Q: What does DFT-r2SCAN give for Al6PSb2As3 (Pm) (remark: doubtful)?
A: The me* is 0.23 m₀.

Q: What does PET-OMat-S (machine-learned potential) give for zirconium at the potassium position in KBi2 (I41/amd) (doped at 1 in 8, biaxially strained by +3.6% in the (001) plane)?
A: The substitutional energy is 2.5 eV.

Q: What does DFT (LDA) give for AuInTe2(11-20) surface (P3m1) (4.6 Å thick layer)?
A: The electron affinity χ is 3.9 eV.

Task: estimate the PET-OMAD-S+D3(BJ) (machine-learned potential) result for tin at the gallium position in Ga2AlAs3 (Cm) (substituted fraction x = 1/10).
Answer: substitutional energy 0.6 eV